compound  space group  case  theory  remark  highest phonon wavenumber at q = 0 (without LO–TO splitting) [cm^-1]
GaNbS2Se2  Pm  -  SevenNet-l3i5+D3(BJ) (machine-learned potential)  without LO-TO splitting  313
Mg2CdZnO4  Amm2  -  PBE  without LO-TO splitting  569
TiSn2S6  C2/m  -  PET-OMAD-S+D3(BJ) (machine-learned potential)  without LO-TO splitting  356
In2AlPSb2  Cm  -  PET-OMAD-S (machine-learned potential)  without LO-TO splitting  400
TiTaGe2Si2  F222  -  PET-OMat-S (machine-learned potential)  without LO-TO splitting  363
FeCo2Ni3  C2/m  -  PET-OMat-S (machine-learned potential)  without LO-TO splitting  282
HgZnS2  P3m1  -  PET-OMat-S (machine-learned potential)  without LO-TO splitting  308
ZrSnS4  P2/m  -  LDA  without LO-TO splitting  331
FeNiSi2  P2_1  -  PET-OMat-S (machine-learned potential)  without LO-TO splitting  446
W2MoGe2Si4  Imm2  -  SevenNet-l3i5 (machine-learned potential)  without LO-TO splitting  430
PdNi  P-6m2  -  MACE-MPA-0 (machine-learned potential)  without LO-TO splitting  248
SrPdCdGa2  P4/nmm  -  PET-OMat-S (machine-learned potential)  without LO-TO splitting  189
NiZnInBi  P3m1  -  MACE-MPA-0 (machine-learned potential)  without LO-TO splitting  186
InGaSSe  R3m  -  PBEsol+D3(BJ)  without LO-TO splitting  307
Ga5PAs4  R3m  -  PBEsol  without LO-TO splitting  357
RhCuAl2  C2/m  -  PBEsol  without LO-TO splitting  375
InGaSb2  P3m1  -  PBE  without LO-TO splitting  193
MgHg4S5  I-4m2  -  MACE-MPA-0 (machine-learned potential)  without LO-TO splitting  308
HFeSe2  Pnma  -  SevenNet-0 (machine-learned potential)  without LO-TO splitting  1819
Pt2GeSi  Pmc2_1  -  PET-OMat-S (machine-learned potential)  without LO-TO splitting  369
Ge3C  P3m1  -  PET-OMat-S (machine-learned potential)  without LO-TO splitting  614
C  R-3m  sheet, 4L  optB86b-vdW  without LO-TO splitting  1570
W2MoSi6  C222  -  PBEsol  without LO-TO splitting  423
CsRbLu2Se4  C2/m  -  PBE  without LO-TO splitting  165